| formula | space group | system | functional | magnetic moment [μB per atom] |
|---|---|---|---|---|
| CoCrS2Br2 | - | isolated sheet, uniaxial strain εxx = -2%, x ∥ shortest lattice vector | DFT-PBEsol | 0.50 |
| H4Pb2CuO4Br2 | P4mm | - | DFT-PBEsol | 0.08 |